DFT results

At the r²SCAN+rVV10 level, BC₂₀BrF₁₄ (space group P1̄) shows a quadrupole coupling size (Br) of 303 MHz and a highest NQR line (Br) of 163 MHz.